Computed values

Q: What does DFT (r2SCAN) give for Cu impurity at the Sigma 3 (111) symmetric tilt boundary about [11̄0] in bcc Ta (most stable site, one solute atom per 0.76 nm²)?
A: The shortest Cu-Ta distance from the solute is 2.52 Å, the QTAIM charge of the Cu solute is -1.05 e and the Cu solute Voronoi volume is 15.4 Å3.